r²SCAN+rVV10//rev-vdW-DF2 predicts that SiCl4 adsorbed on Ni/Si-terminated NiSi(111) precovered with 1.9 (Cp) per nm² (1.54 nm² cell) (remark: the same calculation in rev-vdW-DF2 missed its lab check on clean surfaces; the clean surface's cell may differ in width) has a change in adsorption energy from the clean surface (positive if weaker) of -0.06 eV.